SiO2 (amorphous, 4.1 surface OH per nm²), intact adsorbed Si(nPr)(OMe)3, adsorbed at a surface density of 0.69 × 10¹⁴ per cm²
functional: r2SCAN on r2SCAN+rVV10 geometries
remark: one small patch, and a learned potential made the glass; the surface is metastable, as it has a lower form
ΔE_vac (adsorbate-covered minus adsorbate-free surface): -0.29 eV

hydroxyl-covered (0001) face of alpha-Al2O3 bearing 15.3 bridged OH groups per square nanometre, adsorbed product of the step O-H* + O-MoF5* → (O)2MoF4* + HF (earlier: MoF6 binds at O-H and loses F as HF), adsorbed at a surface density of 0.73 × 10¹⁴ per cm²
functional: r2SCAN on r2SCAN+rVV10 geometries
remark: the product may have lower forms
ΔE_vac (adsorbate-covered minus adsorbate-free surface): 1.42 eV

hydroxylated monoclinic HfO2 (-111) facet with 2.3 terminal OH and 2.3 μ-OH groups per nm², intact adsorbed N2H4, adsorbed at a surface density of 0.76 × 10¹⁴ per cm²
functional: r2SCAN on r2SCAN+rVV10 geometries
ΔE_vac (adsorbate-covered minus adsorbate-free surface): -0.53 eV

clean Si(100)-p(2×2) surface with asymmetric dimers, intact adsorbed Pt(MeCp)Me3, adsorbed at a surface density of 0.85 × 10¹⁴ per cm²
functional: r2SCAN on r2SCAN+rVV10 geometries
remark: partly dissociated, with a bond stretched by over 18%; at best metastable, as a reacted form is lower
ΔE_vac (adsorbate-covered minus adsorbate-free surface): -0.72 eV